Simulation summary

Compound & Space group & System & Theory & Remark & Result \\
\hline
silicon & - & Li interstitial defect neighboring a substitutional Pt atom, charge 0, spin 1/2, about C1 symmetry, nucleus: Si with 4 Si at 2.35 to 2.36 Å, 5.96 Å from the atom with the most spin, mean of 2 alike & r2SCAN on HSE06 geometries & the ground state is unsure; the isotropic part lacks core polarization & isotropic ²⁹Si hyperfine coupling a -29.6 MHz; axial ²⁹Si hyperfine coupling b (A∥ = a + 2b) -4.11 MHz \\
wurtzite-structured Al$_{0.86}$B$_{0.14}$N(0001) thin film with ruthenium (0001) top and bottom electrodes shorted together & - & thickness: 8 cation planes, alloy ordering: zigzag chains of the minority cation, electrodes: hcp Ru strained to the film, domain state: single & r2SCAN+rVV10 & not checked against measurements & mean out-of-plane polar cation-anion offset in the bulk 0.56 Å \\
ordered Ga$_{0.5}$Al$_{0.5}$Sb & P$\bar{4}$m2 & Ta at the Ga position, ordered alloy & DD-RSH-CAM & spin-orbit coupling matters here, and is left out; less sure for a partly filled d or f shell & transition level above valence band (+1/0) 0.18 eV; transition level below conduction band (+1/0) 0.98 eV \\
V_Si with 4 H atoms added, near the interface of Si$_{3}$N$_{4}$ on Si(001) & - & 3.8 Å from interface 1 on the Si side & HISS & one site in one model; includes a wider rearrangement of the stack; not checked against measurements & binding energy (positive if bound) relative to 4 free H atoms (charge +2 before and after) 11.78 eV; binding energy (positive if bound) relative to 4 free H atoms (Fermi level at the VBM of Si) 11.95 eV \\
hydrogen at an interstitial site near the junction of orthorhombic-phase HfO$_{2}$(100) and amorphous SiO$_{2}$ & - & 1.9 Å from interface 1 in a-SiO$_{2}$, bonded to 1 O for q = +1 and to 1 Si for q = -1 & DFT-HSE06 & one site in one model; a metastable level; the H stays a proton, with its electrons on the stack's own atoms; its depth differs with its charge; this method missed its lab check & transition level above valence band of orthorhombic HfO2 (0/-1) 2.55 eV; transition level below conduction band of orthorhombic HfO2 (0/-1) 3.48 eV; transition level above valence band of amorphous SiO2 (0/-1) 3.08 eV; transition level below conduction band of amorphous SiO2 (0/-1) 4.39 eV \\
splitting of adsorbed H$_{2}$ into 2 hydrogen adatoms on the (211) surface of iridium precovered with 2.2 ethylcyclopentadienyl ligands per square nanometer & - & A = 1.82 nm² & harmonic transition-state theory on RPBE//rev-vdW-DF2 & any barrier to entering the layer is left out; the saddle is mainly another motion than the bond's breaking & log10 of the reaction probability per collision from the gas (300 °C, if the layer doesn't block it) -3.7 \\
dissociation of adsorbed Ru(CO)$_{5}$ into adsorbed Ru(CO)$_{4}$ and CO on the Al-terminated RuAl(100) surface precovered with 14.9 aluminum atoms per nm² & - & A = 1.61 nm² & RPBE//rev-vdW-DF2 & the surface itself rearranges; the layer is metastable; further bonds break past the saddle & energy of the transition state relative to the gas-phase reactant 0.16 eV; energy of the transition state less that on the clean surface, both relative to the gas 0.81 eV \\
amorphous Ga-Zn-O with Ga:Zn = 1:2 & - & O atom (bonded to 4 Zn; 2.89 Å from the defect) at an O vacancy (charge 0; the missing O was bonded to 1 Ga and 3 Zn; nearest metals Zn at 1.5 Å, Ga at 1.7 Å, Zn at 2.2 Å, Zn at 2.2 Å and Zn at 3.3 Å) & DFT-r2SCAN & such values missed their lab check; a learned potential made the glass; the sign means little, as η is near 1 & quadrupole coupling C_Q of ¹⁷O 1.25 MHz; field-gradient asymmetry η 1 \\
β-Si3N4(0001) with 6.0 NH2 and 6.0 NH per nm² & - & band of the antisymmetric N-C stretch of CH3 bonded to N (one mode per cell) at the reacting site after the step N-Hf(NH2)(NMe2)2* + NH3 → N-Hf(NH2)2(NMe2)* + HNMe2 (earlier: Hf(NMe2)4 binds at N-H and loses NMe2 as HNMe2, then NH3 replaces the grafted group's NMe2 with NH2, releasing HNMe2), 1.5 nm² cell & rev-vdW-DF2 & not checked against measurements; the product may have lower forms & infrared intensity (per cell, field normal to the surface) 0.1 km/mol \\
the aqueous cleavage of the Sn-O bond of Sn(OH)3-OZn(OH)(H2O)2 (a cluster model of an oxide of In, Ga, Zn or Sn, such as IGZO or ITO) by HF & - & 3 further explicit waters, etchant at 1 mol/L, a path on which the metal first binds the new group & LC-ωPBE-D3(BJ)/SMD//B3LYP-D4 & this method missed its lab check; the change with temperature is unreliable; the metal has fewer neighbors than in many solids, so may react far more easily than its film; the metal may hold too few waters; ωB97M-V's barriers on metals are below measured ones; forms with a further bridge, which can be much lower, were left out & log10 of the Eyring rate per bond in s⁻¹ (80 °C, 1 mol/L of etchant) 3.5 \\
bare Cu(110) & - & band of the symmetric C-H stretch of CH3 bonded to Si (3 modes per cell) at the reacting site after the step SiMe3(NMe2) → SiMe3* + NMe2*, 1.1 nm² cell & rev-vdW-DF2 & such values missed their lab check in r2SCAN+rVV10; the product may have lower forms & harmonic wavenumber (intensity-weighted mean) 2903 cm-1 \\
EtSH adsorbed on bare Ge(111), with adatoms and rest atoms (2×2) & - & coverage 0.60 per nm², intact & r2SCAN+rVV10 & this method missed its lab check; a bond of the surface opens & adsorption energy (negative if bound) -0.61 eV \\
amorphous In-Ga-O with In:Ga = 3:1 & - & O atom (bonded to 4 In at 2.14 to 2.24 Å), melt-quench model no. 7, without defects & r2SCAN with semicore states & such values missed their lab check; a learned potential made the glass; the sign means little, as η is near 1 & quadrupole coupling C_Q of ¹⁷O -1.87 MHz \\
gaseous BMe2(OPh)⁺ & - & doublet, cation of: dimethyl(phenoxy)borane & ωB97X-D3(BJ) & - & Hirshfeld charge on the B atom 0.29 e; Hirshfeld charge on each methyl ligand 0.03 e; Hirshfeld charge on the phenoxo ligand 0.67 e; Hirshfeld spin population on the B atom 0.01; Hirshfeld spin population on each methyl ligand 0.01; Hirshfeld spin population on the phenoxo ligand 0.97 \\
sixfold-coordinated site on GaF$_{3}$(01$\bar{1}$2) & - & reaction Ga(OCH3)2* + F* → Ga vacancy + GaF(OCH3)2(g) at a top Ga atom (originally bonded to 6 F), cell area 2.01 nm² & ωB97M-V//r2SCAN+rVV10 & not checked against measurements; a state may be metastable & desorption energy of the etch product 5.22 eV \\
clean Si(001)-(2×1) terminated by a layer of P & - & neutral In atom on Si's site, simulation cell of area 2.36 nm² & HSE06-D3(BJ)//r2SCAN+rVV10 & r2SCAN+rVV10 missed its lab check; its electronic state is in doubt & segregation energy from the ninth atomic layer to the second atomic layer (negative if favourable) -1.35 eV; segregation energy from the ninth atomic layer to the third atomic layer (between the dimer rows) (negative if favourable) -0.84 eV; segregation energy from the ninth atomic layer to the fourth atomic layer (under a dimer row) (negative if favourable) 0.31 eV \\